{"formula": "RbFeS2", "sg": "C2/c", "case": "on the lattice of RbFeSe2", "xc": "DFT-HSE06", "highest zone-centre vibration of the computed cell [cm⁻¹]": 377.2, "largest spin moment on one atom [μB]": 3.778}
{"formula": "ScSeCl", "sg": "#59", "xc": "r2SCAN+D3(BJ)", "highest zone-centre vibration of the computed cell [cm⁻¹]": 324.8}
{"formula": "SrAl4S7", "sg": "#15", "xc": "DFT-PBEsol", "highest zone-centre vibration of the computed cell [cm⁻¹]": 517.8}
{"formula": "B2SiGe3P2", "sg": "#5", "xc": "DFT-HSE06", "highest zone-centre vibration of the computed cell [cm⁻¹]": 743.8, "energy of mixing from BSi2P and BGe2P in the I-42d structure [meV/atom]": 1.455}
{"formula": "manganese(II) oxide (MnO)", "sg": "#160", "case": "at the lattice parameters of CoO", "xc": "rigid-ion Morse (force field)", "highest zone-centre vibration of the computed cell [cm⁻¹]": 657.7}
{"formula": "Mg4TeO7", "sg": "#146", "xc": "PET-OMAD-S (machine-learned potential)", "highest zone-centre vibration of the computed cell [cm⁻¹]": 784.9}
{"formula": "Sn4Si5Ge", "sg": "#44", "xc": "DFT-r2SCAN", "highest zone-centre vibration of the computed cell [cm⁻¹]": 426.8, "energy of mixing from Sn2Si3 and Sn2Ge3 in the Imm2 structure [meV/atom]": 3.110}
{"formula": "Sr3CaTe4", "sg": "#65", "xc": "DFT-HSE06", "highest zone-centre vibration of the computed cell [cm⁻¹]": 177.1}